compound	space group	system	theory	remark	result
WPt6Cu	P4/mmm, no. 123	Au substituting for Cu, 1 in 4	HSE06	-	DOS near EF (about ±0.4 eV) 0.475 states/eV per atom
NbSe	P-6m2	-	r2SCAN	-	incompressibility 158 GPa
Co3AgCu2	Pm, no. 6	-	BLYP	-	DOS near EF (about ±0.4 eV) 0.982 states/eV per atom; spin polarization near the Fermi level -69.54 %; maximum site-projected spin moment 1.651 Bohr magnetons
Ti5Nb	Amm2	(010) surface, 8.2 Å film	PBEsol	-	DOS near EF (about ±0.2 eV) 1.625 states/eV per atom
In3Se4	C2/m, no. 12	-	r2SCAN	-	cell volume per atom 26.4 Å³ per atom
ZrTiSe4	C2/m, no. 12	neutral Se vacancy defect (next to 2 Ti and 1 Zr), 36-atom cell	HSE06+D3(BJ)	-	DOS near EF (about ±0.4 eV) 0.281 states/eV per atom
VMn2Zn	P4/mmm, no. 123	(110) facet, 4.1 Å film	PBEsol	doubtful	E_surf 2.31 J/m²
Mg2In9Ga	P4/mmm	Sn substituting for In (site 1 of 4), 5.56% Sn	r2SCAN	doubtful: the k-mesh, or the interpolation on it, may be too coarse	unit-cell edge length a 4.600 angstrom; unit cell dimension c 13.83 angstrom; mean distance between the dopant and its 12 nearest neighbours 3.274 angstrom; ΔV_atom/V_atom 0.618 %
NbRuRhAl	-	(110)-oriented film, about 8 Å thick, with Cu for the outermost Al	HSEsol	-	calculated energy gap 0.00 eV
Ru17PbB18	R3m, no. 160	-	r2SCAN	-	DOS near EF (about ±0.4 eV) 0.311 states/eV per atom
TaCo3	I4/mmm, no. 139	-	HSE06	-	magnetic moment 0.95 μ_B/atom
Y3Cu7Zn2	C2/m, no. 12	Sc substituting for Y (16-fold site), 1 in 9	HSE06	-	DOS near EF (about ±0.4 eV) 0.454 states/eV per atom
V2TaNb2C5	C2/m, no. 12	(100) facet, 13.3 Å film	r2SCAN	-	work function φ 4.07 eV
Pt6Cu5As	Immm	neutral Pt-on-Cu antisite (site 1 of 3), 36-atom cell	r2SCAN	-	DOS near EF (about ±0.4 eV) 0.465 states/eV per atom
Pd8AuZn2	C2/m, no. 12	(001) facet, 5.9 Å film	PET-OMat-S (machine-learned potential)	-	E_surf 1.47 J/m²
Ra2Si	Fm-3m, no. 225	(311) facet, 9.7 Å film	PBEsol	-	work function φ 2.06 eV
NiGeP3	Cc	(010) surface, 15.8 Å film	HSE06	doubtful: it includes the strain energy of another functional's geometry	E_surf 0.68 J/m²
LaPdBi2	P4/nmm, no. 129	(101) facet, 8.4 Å film	BLYP	-	DOS near EF (about ±0.2 eV) 0.676 states/eV per atom
HfTiZnGa	I-4m2, no. 119	(100) facet, 6.2 Å film	PBEsol	-	work function φ 3.96 eV
gersdorffite-P213 (nickel sulfarsenide)	-	-	rVV10	-	DOS near EF (about ±0.4 eV) 0.507 states/eV per atom
FeSi-type TcSi	-	-	r2SCAN	-	DOS near EF (about ±0.4 eV) 0.659 states/eV per atom
Mg2GePbP4	I-4	-	MS1	-	formation enthalpy -0.28 eV per atom
Pd4Au3Al	I4/mmm	-	EAM (force field)	doubtful: it relaxed to a cell whose proportions differ from the given one's by over 8%; without LO-TO splitting	highest-frequency Γ mode without LO–TO splitting 252 cm⁻¹
ScMnGe	I4/mmm, no. 139	(001) facet, 13.4 Å film	LDA	doubtful: it includes the strain energy of another functional's geometry	E_surf 0.99 J/m²